Calculated properties

Formula; System; Functional; Minimum W-Ru internuclear distance [angstrom]; QTAIM (Bader) atomic charge of the W solute [e]; Normal expansion relative to the clean grain boundary [angstrom]
W at the (21-31) twin boundary in hcp Ru; substituting for Ru, 1.07 solute atoms per nm²; r2SCAN meta-GGA; 2.48; 0.93; 0.02